{"compound": "α-cristobalite SiO2(101) with 4.9 single silanols per nm²", "system": "reaction O-V(NEtMe)3* + H2O → O-V(NEtMe)2(OH)* + HNEtMe (co-reactant's ligand exchange; following O-H* + V(NEtMe)4 → O-V(NEtMe)3* + HNEtMe; the grafted V is bonded to one O of the surface), 1.63 nm² cell", "method": "ωB97M-V//r2SCAN+rVV10", "remark": "not checked against measurements", "adsorption energy before reaction (negative if bound) [eV]": -0.59, "reaction energy (from the separated reactants to the separated products) [eV]": -0.12, "reaction energy (from the separated reactants to the separated products, at the best site found) [eV]": -0.39, "reaction energy (from the separated reactants to the adsorbed products, before desorption) [eV]": -0.76, "desorption energy of the gaseous product [eV]": 0.64}